compound & space group & functional & remark & result \\
\hline
tetragonal SnGaNaS$_4$ & I-4 & PBEsol & - & elastic constant C13 17.09 GPa; elastic constant C33 22.12 GPa; elastic constant C44 13.68 GPa; Poisson's ratio (Hill average) 0.298; longitudinal speed of sound in a polycrystal 3.304 km/s; transverse speed of sound in a polycrystal 1.772 km/s \\
trigonal GeSn$_2$ & P3m1 & PET-OMat-S (machine-learned potential) & without LO-TO splitting & top optical phonon 210 cm-1 \\